Computed values

With r2SCAN + spin-orbit coupling, we obtain for tetragonal Sr5Bi2OS in P4/mmm, No. 123 a valence spin splitting of 0.00 meV, a valence spin splitting coefficient α of 0.00 eV Å, a conduction spin splitting of 0.00 meV and a conduction spin splitting coefficient α of 0.00 eV Å. With r2SCAN + spin-orbit coupling, we obtain for triclinic C20H32Ag2N6O6P2 in P-1, No. 2 a valence spin splitting of 0.00 meV, a valence spin splitting coefficient α of 0.00 eV Å, a conduction spin splitting of 0.00 meV and a conduction spin splitting coefficient α of 0.00 eV Å. Calculations on triclinic Ge2As2O7 in P-1, No. 2 with r2SCAN + spin-orbit coupling yield a valence spin splitting of 0.00 meV, a valence spin splitting coefficient α of 0.00 eV Å, a conduction spin splitting of 0.00 meV and a conduction spin splitting coefficient α of 0.00 eV Å. Calculations on hexagonal SiO2 in P6_522, No. 179 with r2SCAN + spin-orbit coupling yield a valence spin splitting of 5 meV and a conduction spin splitting of 0.00 meV. Calculations on monoclinic CsNaTlBr3 in P2_1/m, No. 11 with r2SCAN + spin-orbit coupling yield a valence spin splitting of 0.00 meV, a valence spin splitting coefficient α of 0.00 eV Å, a conduction spin splitting of 0.00 meV and a conduction spin splitting coefficient α of 0.00 eV Å. Calculations on Ba3In2O6 in I4/mmm with r2SCAN + spin-orbit coupling yield a valence spin splitting of 0.00 meV, a valence spin splitting coefficient α of 0.00 eV Å, a conduction spin splitting of 0.00 meV and a conduction spin splitting coefficient α of 0.00 eV Å. With r2SCAN + spin-orbit coupling, we obtain for monoclinic CsIrO4 in C2/c, No. 15 a valence spin splitting of 0.00 meV, a valence spin splitting coefficient α of 0.00 eV Å, a conduction spin splitting of 0.00 meV and a conduction spin splitting coefficient α of 0.00 eV Å. Calculations on tetragonal CsIn4Br5 in I4/mmm, No. 139 with r2SCAN + spin-orbit coupling yield a valence spin splitting of 0.00 meV, a valence spin splitting coefficient α of 0.00 eV Å, a conduction spin splitting of 0.00 meV and a conduction spin splitting coefficient α of 0.00 eV Å.